According to r²SCAN molecular dynamics, the recoil ejection of F from the surface of (100) silicon substrate, originally bare with buckled dimers in a p(2×2) pattern, that has taken up 13.5 × 10¹⁴ F atoms cm⁻² (kick along the outward normal to the F atom, which has 1 F-Si bond to the surface and is outermost, 1.18 nm² cell at 0 K) (remark: this method missed its lab check on differences between elements' cohesive energies) has an E_th for recoil ejection of 7.43 eV and a threshold recoil energy / frozen-atom removal energy of 1.29.